{"compound": "Na₃La₃S₃Te₂Se", "space_group": "Cm, no. 8", "method": "SevenNet-0 (machine-learned potential)", "average volume per atom [Å^3/atom]": 29.6}